Simulation summary

orthorhombic EuBr2 (Pnnm, orthorhombic) by Boltzmann equation in r²SCAN (remark: without scattering by spins) => ratio of the best direction's lattice thermal conductivity to the worst's at 300 K by the Boltzmann equation in r2SCAN 1.30, lattice thermal conductivity in its worst direction at 300 K by the Boltzmann equation in r2SCAN 0.55 W/(m K), mean lattice thermal conductivity in r2SCAN at 300 K 0.645 W/(m K)
SrY2F8 (C2/m), (001) surface by r²SCAN => ionization energy 8.54 eV
rhombohedral Sr6ScGa(BO3)6 (R-3, rhombohedral) by r²SCAN => formation energy -3.04 eV per atom
BaSnS2 (P21/c) by HSE => lattice thermal conductivity in its best direction at 300 K by the Boltzmann equation in HSE06 1.81 W/(m K)
monoclinic Pd5Ge (C2/m, monoclinic) by G0W0 from r²SCAN => lifetime of electrons at 2 eV by G0W0 8.7 fs, inelastic mean free path of electrons at 2 eV by G0W0 5.9 nm, inelastic mean free path of electrons at 5 eV by G0W0 1.3 nm, lifetime of holes at 2 eV by G0W0 2.6 fs, inelastic mean free path of holes at 2 eV by G0W0 0.4 nm
Th2PbC (P63/mmc), spin-orbit: if heavy by Ziman's formula (on r²SCAN's electron-phonon coupling, with PBEsol's spin-orbit correction) => rise of the phonon-limited resistivity with temperature at 300 K in r2SCAN, with any correction for spin-orbit coupling 0.349 % per K
CuMnGaS3 (I-42d) by r²SCAN => volume 19.4 Å³ per atom
orthorhombic AlTi2O5 (023) (Cmcm, orthorhombic) by r²SCAN => surface energy 0.96 J/m²